* HfPdIn (Cmcm): r2SCAN electron-phonon coupling strength λ 0.540, electronic mean free path at T = 300 K 4.234 nm
* Hf₄PtPd (P4/mmm): PET-MAD-S 1.6 (machine-learned potential) (remark: without LO-TO splitting) highest phonon wavenumber at q = 0 (without LO–TO splitting) 165 cm-1
* Na₃HgF₆ (R3), under 8 GPa pressure: PET-MAD-S 1.6 (machine-learned potential) average volume per atom 12.3 Å^3/atom
* CaMgAsCl (R-3m), under 3 GPa pressure: HSE06+D3 (V − V0)/V0 -8.603 %
* BeHgMg₂Se₄ (R3m), at the lattice parameters of BeHgMg₂S₄: PBEsol min. optical phonon freq. at Γ (imag. as negative) -36.06 cm-1
* NbCoPd (Imm2): HSE06 (remark: doubtful) min. optical phonon freq. at Γ (imag. as negative) 155.9 cm-1
* TaWMo₂As₄ (Pmm2): r2SCAN average volume per atom 16.5 Å^3/atom
* V2SiMoC4 (P3m1), -0.5% biaxial strain in the (0001) plane: r2SCAN (remark: without LO-TO splitting) highest phonon wavenumber at q = 0 (without LO–TO splitting) 750 cm-1
* Ca₄Sn₂TeSe₅ (C2/m): MACE-MPA-0 (machine-learned potential) min. optical phonon freq. at Γ (imag. as negative) 46.12 cm-1
* CaSr₃S₄ (P4/mmm): HSE06 theoretical energy gap 3.43 eV
* TiSi₄C₅ (I-4), biaxial ε∥ = +3.6%, (001) plane: PET-MAD-S 1.6 (machine-learned potential) strain energy per atom 27.05 meV atom⁻¹, direction-averaged in-plane stress σip (positive for tension) 10.77 GPa
* In₃AlAs₄ (Pmm2): PBEsol average volume per atom 26.7 Å^3/atom
* MgSc₂ZrO (P4/mmm): r2SCAN density of states within about 0.4 eV of the Fermi energy 0.616 states/eV per atom
* Mg₂Sn₂P₃As (C2), biaxial ε∥ = +1.5%, (001) plane: PET-MAD-S 1.6 (machine-learned potential) (remark: without LO-TO splitting) highest phonon wavenumber at q = 0 (without LO–TO splitting) 342 cm-1
* MoCoP (P-62m): PBEsol min. optical phonon freq. at Γ (imag. as negative) 176.1 cm-1, phonon-limited basal-plane resistivity at 300 K 55.26 micro-ohm cm, phonon-induced electrical resistivity in the c direction at 300 K 67.64 micro-ohm cm, electron-phonon coupling strength λ 0.302, electronic mean free path at T = 300 K 3.191 nm
* PbSiN2 (I-42d), on the lattice of CaSiN2: HSE06 theoretical energy gap 0.91 eV